[r2SCAN+rVV10] tetragonal FeRhSe₂ (P4̄m2): states at the Fermi level per eV per atom of its element (Fe 3d) = 0.30, states at the Fermi level per eV per atom of its element (Rh 4d) = 0.58, states at the Fermi level per eV per atom of its element (Se 4p) = 0.25
[r2SCAN+rVV10] monoclinic NbS₄I (C2/c): states at the Fermi level per eV per atom of its element (Nb 4d) = 0.22, states at the Fermi level per eV per atom of its element (S 3p) = 0.030, states at the Fermi level per eV per atom of its element (I 5p) = 0.076
[DFT-r2SCAN] TiNb2Rh3 (Cmmm): states at the Fermi level per eV per atom of its element (Ti 3d) = 1.32, states at the Fermi level per eV per atom of its element (Nb 4d) = 0.78, states at the Fermi level per eV per atom of its element (Rh 4d) = 0.39
[DFT-r2SCAN] monoclinic Ca₃MgCu (P2₁/m): states at the Fermi level per eV per atom of its element (Ca 3d) = 0.69, states at the Fermi level per eV per atom of its element (Cu 3d) = 0.057